Computed values

MgAu2(SO4)4 (Fdd2) was studied in r²SCAN + SOC, where its VB spin splitting equals 0.00 meV and its conduction-band spin splitting equals 0.00 meV.

Within r²SCAN + SOC, MgZnTe2 (P3m1) is found to have a VB spin splitting of 0.00 meV, a conduction-band spin splitting of 0.00 meV and a k-linear conduction-band spin-splitting coefficient of 0.22 eV Å.

Mg9Si5 (No. 176) was studied in r²SCAN + SOC, where its VB spin splitting equals 0.00 meV, its spin-splitting parameter α of the valence band equals 0.00 eV Å, its conduction-band spin splitting equals 0.00 meV and its k-linear conduction-band spin-splitting coefficient equals 0.00 eV Å.

Within r²SCAN + SOC, Rb3CaPb2F9 (P-3m1) is found to have a VB spin splitting of 0.00 meV, a spin-splitting parameter α of the valence band of 0.00 eV Å, a conduction-band spin splitting of 0.00 meV and a k-linear conduction-band spin-splitting coefficient of 0.00 eV Å.

Within r²SCAN + SOC, Li9CrN5 (No. 2) is found to have a VB spin splitting of 0.00 meV, a spin-splitting parameter α of the valence band of 0.00 eV Å, a conduction-band spin splitting of 0.00 meV and a k-linear conduction-band spin-splitting coefficient of 0.00 eV Å.

Within r²SCAN + SOC, BiO2 (No. 26) is found to have a VB spin splitting of 1 meV, a conduction-band spin splitting of 7 meV and a k-linear conduction-band spin-splitting coefficient of 0.23 eV Å.

mullite-type Bi2Ga2Al2O9 was studied in r²SCAN + SOC, where its VB spin splitting equals 0.00 meV, its spin-splitting parameter α of the valence band equals 0.00 eV Å, its conduction-band spin splitting equals 0.00 meV and its k-linear conduction-band spin-splitting coefficient equals 0.00 eV Å.

Within r²SCAN + SOC, CsRb2VO4 (No. 31) is found to have a VB spin splitting of 0.00 meV and a conduction-band spin splitting of 0.00 meV.